Calculated properties

With HSE06 (on a learned potential's structures, which DFT didn't relax again where its forces were small, with any size correction from that potential's own relaxations, and in HSE06's lattice), we obtain for monoclinic La2MnNiO6 an Em (Cu_i, lowest-barrier path, HSE06) of 0.649 eV.